{"compound": "WMoSeS3", "space_group": "No. 8", "method": "HSE06+D3(BJ)", "excess enthalpy over a mechanical mixture of P-6m2 MoWSe4 and P-6m2 MoWS4 [meV per atom]": 2.019}